DFT results

MnRh3Pd3P4 in Amm2, orthorhombic / PBE / magnetic moment: 0.00 μ_B/atom